Calculations on an O atom (bonded to 3 In and 1 Zn; 3.53 Å from the defect) at interstitial H (charge -1; as H on metal; nearest metals In at 1.9 Å, In at 2.2 Å, In at 2.6 Å, In at 3.2 Å and In at 3.3 Å) in amorphous InGaZnO_x (In/Ga/Zn molar ratio 10/1/1) with LAK on r²SCAN geometries (remark: such values missed their lab check; a learned potential made the glass; usually not the lowest form at this charge) yield a quadrupole coupling C_Q of ¹⁷O of -2.66 MHz.
Calculations on isolated Ca atom on suspended pristine graphene with rev-vdW-DF2 on r²SCAN+rVV10 geometries (remark: the same calculation in r2SCAN+rVV10 missed its lab check; may not be converged) yield a binding energy (at its deepest site, against the free atom, positive if bound) of 0.91 eV and an energy relative to the free atom (at the transition state for passing through) of 9.87 eV.